According to r²SCAN ΔSCF on r²SCAN+rVV10 geometries, a surface Zn atom (bonded to 4 O, and to F of the adsorbate; 1.1 Å below the adsorbate-free surface's top heavy atom) beside reacted ClF3 (split into ClF2 (on O and Zn) and F (on Zn)) on hydroxyl-covered wurtzite-type ZnO(0001) bearing 5.6 bridge-bonded OH groups per square nanometer (θ = 0.92 nm⁻²) (remark: its lab check passed, but had no case like this; the slab has an unscreened polarization field; other products may be lower) has a final-state contribution to the Zn 2p3/2 core-level shift relative to the substrate peak of 0.38 eV.